At the r²SCAN level, zinc-blende tantalum carbide(110) (8.5 Å thick film) shows a density of electronic states g(E) within roughly 0.2 eV on either side of the Fermi level of 0.247 states/eV per atom.
At the PBE level, yttrium nickel borocarbide (I4/mmm, tetragonal) shows a density of electronic states g(E) within roughly 0.2 eV on either side of the Fermi level of 0.477 states/eV per atom.
According to LDA, Ni3Fe2(100) (C2/m, monoclinic) (7.1 Å thick film) has a density of electronic states g(E) within roughly 0.2 eV on either side of the Fermi level of 1.129 states/eV per atom, a spin polarization near E_F of -53.82 % and a highest spin magnetic moment among all atomic sites of 2.735 μB.
According to WC, NiCo4Fe5(110) (P4/mmm, tetragonal) (4.0 Å thick film) has a density of electronic states g(E) within roughly 0.2 eV on either side of the Fermi level of 0.754 states/eV per atom, a spin polarization near E_F of -50.35 % and a highest spin magnetic moment among all atomic sites of 2.958 μB.
According to PBE, the (100) surface of CoCuAl2 (Pmn21) (8.3 Å film) has a density of electronic states g(E) within roughly 0.2 eV on either side of the Fermi level of 0.381 states/eV per atom.
According to PBEsol, ordered Sn0.5Ge0.5 (R-3m, rhombohedral) (remark: doubtful) has a density of electronic states g(E) within roughly 0.2 eV on either side of the Fermi level of 0.046 states/eV per atom.
According to PBEsol, hafnium nitride (P63/mmc, hexagonal) has a density of electronic states g(E) within roughly 0.2 eV on either side of the Fermi level of 0.254 states/eV per atom.
At the BLYP level, ordered NiGe0.5Si0.5(010) (Pmc21, orthorhombic) (5.6 Å thick film) shows a density of electronic states g(E) within roughly 0.2 eV on either side of the Fermi level of 0.639 states/eV per atom.
At the r²SCAN level, the (100) surface of PtCu2 (I4/mmm) (5.5 Å film) shows a density of electronic states g(E) within roughly 0.2 eV on either side of the Fermi level of 0.608 states/eV per atom.
At the PBEsol level, Ga3Ni2(0001) (P-3m1, trigonal) (14.8 Å thick film) shows a density of electronic states g(E) within roughly 0.2 eV on either side of the Fermi level of 0.279 states/eV per atom.
According to LDA, the (100) surface of RhNiAs (P4/nmm) (5.3 Å film) (remark: doubtful) has a density of electronic states g(E) within roughly 0.2 eV on either side of the Fermi level of 0.667 states/eV per atom.
At the r2SCAN+rVV10 level, Ru2ThGe2(100) (I4/mmm, tetragonal) (8.5 Å thick film) shows a density of electronic states g(E) within roughly 0.2 eV on either side of the Fermi level of 0.647 states/eV per atom.